- Ti-Ta-W compound TiTa2W (space group P4/mmm), in the TiTa2Cr lattice: HSE06 lowest Γ-point phonon frequency excluding acoustic modes (imaginary reported as negative) 84.60 1/cm
- Sr2Mn2OS2F2 (space group I4/mmm): HSE06 net magnetization 0.0 μB/atom
- rubidium sodium magnesium arsenide (RbNaMg2As2) (space group P4mm): PBEsol (remark: doubtful) static dielectric constant 15
- silver strontium lead oxide (Ag4SrPbO4) (space group C2): MACE-MPA-0 (machine-learned potential) atomic volume 19 Å³ per atom